At the HSE06 level, the (100) surface of Y2InSn2 (P4/mbm) (7.7 Å film) shows a calculated band gap of 0.0 eV.
At the optB88-vdW level, a 2D sheet of zirconium titanium palladium telluride Zr$_2$TiPdTe$_8$ (Pm, no. 6) (1 monolayer) shows a calculated band gap of 0.0 eV.
As measured, bulk MnNi3 (ordered fcc, Pm-3m) has a band gap of 0 eV (metallic, no gap). According to HSE06, the (1 0 0) surface plane of intermetallic MnNi$_3$ (I4/mmm, no. 139) (5.3 Å thick film) has a calculated band gap of 0.0 eV.
According to EV93, Li2CdSiS3Te (Cm) has a calculated band gap of 2.3 eV.
At the HSE06 level, AlBNP (P3m1, no. 156) shows a calculated band gap of 2.1 eV.
At the HSEsol level, the (1 0 1) surface plane of tetragonal silver tantalate (9.6 Å thick film) shows a calculated band gap of 3.4 eV.
According to r²SCAN, the (10$\bar{1}$0) surface plane of intermetallic Y$_2$ScGa$_6$ (P6/mmm, no. 191) (6.3 Å thick film) has a calculated band gap of 0.0 eV.
According to HSE06, the (100) surface of BaAg2InSe4 (I-42m) (3.6 Å film) has a calculated band gap of 0.0 eV.
Experimentally, bulk Sc2Se3 (Fddd) has a band gap of 2.13 eV. At the r²SCAN+D3(BJ)-ATM level, the (0 1 0) surface plane of Sc$_2$Se$_3$ (scandium(III) selenide) (P2$_1$/m, no. 11) (7.6 Å thick film) shows a calculated band gap of 1.8 eV.
According to HSE06, the (0 1 0) surface plane of intermetallic Fe$_5$Ni (C2/m, no. 12) (7.3 Å thick film) (remark: not the ground state) has a calculated band gap of 0.0 eV.
At the HSE06 level, the titanium zinc nitride Ti$_3$Zn$_2$N (P4$_1$32, no. 213) shows a calculated band gap of 0.0 eV.
At the r²SCAN level, the (0 1 0) surface plane of lead tin sulfide Pb$_3$SnS$_4$ (C2/m, no. 12) (10.4 Å thick film) shows a calculated band gap of 0.0 eV.